| Crystal | Space group | System | Theory | Remark | Result |
|---|---|---|---|---|---|
| 4H-carborundum | - | vanadium substituting for Si adjacent to B substituting for Si, lowest-energy configuration for each charge state | HSE06 | not checked against measurements | relaxation volume (charge -1, Fermi level at the valence band top) -2.7 Å³; relaxation volume (charge -1, Fermi level at the conduction band bottom) -3.1 Å³; slope of the formation energy with tensile biaxial strain in the (001) plane (charge -1, Fermi level at the valence band top) 78 meV/%; slope of the formation energy with tensile strain under uniaxial stress along [100] (charge -1, Fermi level at the valence band top, minimum over orientations) 21 meV/%; slope of the formation energy with tensile strain under uniaxial stress along [100] (charge -1, Fermi level at the valence band top, maximum over orientations) 44 meV/% |
| cubic Ni3Si (trinickel silicide) | Pm-3m | one Br atom captured by the Si monovacancy, bromine with 12 Ni in its first coordination shell | r2SCAN | rough, from a coarse k-mesh | relaxation volume 8.4 Å³ |